DFT results

We ran r²SCAN ΔSCF on r²SCAN+rVV10 geometries on a surface Ti atom (bonded to 5 Si, and to Br of the adsorbate; 0.1 Å above the adsorbate-free surface's top heavy atom) beside adsorbed atomic Br on pristine C54 TiSi₂(001) (adsorbate coverage of 0.64 per nm²) (remark: its lab check passed, but had no case like this; the thin slab distorts; the surface is metastable, as it has a lower form; includes a rearrangement of the slab; its calibration, in a metal, may not carry over; a bond of the surface opens) and found that its Ti 2p3/2 binding energy (referenced to the Fermi level, calibrated to one measured line) is 454.18 eV.
We ran PBEsol ΔSCF on r²SCAN+rVV10 geometries on a surface Ti atom (bonded to 5 N, and to Cl of the adsorbate; level with the adsorbate-free surface's top heavy atom; one of 3 alike) beside intact adsorbed MoOCl4 on bare TiN(100) surface (adsorbate coverage of 0.86 per nm²) (remark: its lab check passed, but had no case like this; partly dissociated, with a bond stretched by over 18%; may be in another magnetic state; its calibration, in a metal, may not carry over; may include a change of magnetic state) and found that its Ti 2p3/2 binding energy (referenced to the Fermi level, calibrated to one measured line) is 454.79 eV.
When a surface Ti atom (bonded to 9 Ti, and to F, O and 2 C of the adsorbate; 0.1 Å above the adsorbate-free surface's top heavy atom) beside reacted hexafluoroacetylacetone (enol) (split into C5HF4O2 (on Ti), 2 × F (on Ti) and H (on Ti)) on bare Ti(0001) (coverage 0.84 per nm²) is calculated with PBEsol ΔSCF on r²SCAN+rVV10 geometries (remark: its lab check passed, but had no case like this; other products may be lower), the Ti 2p3/2 binding energy (referenced to the Fermi level, calibrated to one measured line) is 454.02 eV and the XPS chemical shift of Ti 2p3/2 from the substrate component is 0.28 eV.
When a surface Ti atom (bonded to 5 O, and to N of the adsorbate; 0.3 Å below the adsorbate-free surface's top heavy atom) beside the adsorbed product of the step Ta(NMe2)5 → Ta(NMe2)4* + NMe2* on bare (101) surface of anatase TiO₂ (adsorbate coverage of 0.86 per nm²) is calculated with r²SCAN ΔSCF on r²SCAN+rVV10 geometries (remark: its lab check passed, but had no case like this; its calibration, in a metal, may not carry over; the product may have lower forms; less sure, as electrons probably drifted into a level that the hole pulls down; less sure for a transition metal in a compound), the EB(Ti 2p3/2) (adsorbate-free surface E_vac = 0, calibrated to one experimental line) is 462.73 eV.
We ran PBEsol ΔSCF on r²SCAN+rVV10 geometries on a Ti atom (in C9H21O3Ti; bonded to 3 O, and to 2 O of the surface) of the adsorbed product of the step O-H* + Ti(OiPr)4 → O-Ti(OiPr)3* + iPrOH on non-crystalline HfO₂ carrying 6.7 OH per nm² of surface (adsorbate coverage of 0.84 per nm²) (remark: its lab check passed, but had no case like this; one small patch, and a learned potential made the glass; its calibration, in a metal, may not carry over; the product may have lower forms; less sure for a transition metal in a compound) and found that its EB(Ti 2p3/2) (adsorbate-free surface E_vac = 0, calibrated to one experimental line) is 461.37 eV.